| crystal | symmetry | case | functional | result |
|---|---|---|---|---|
| bismuth oxysulphide | Pnnm | - | DFT (LDA) | energy of formation -1.01 eV/atom |
| beryllium telluride | F-43m | +2.25% shear strain between [110] and [001] | DFT (PBEsol) | energy relative to the unstrained cell 1.758 meV/atom; shear stress 1.137 GPa |